Simulation summary

Calculations on Eu2LaF7 (Imm2, #44) with r²SCAN yield a density of 6.50 g/cm³, an energy above competing phases of 33 meV/atom and a cohesive energy of 5.67 eV/atom.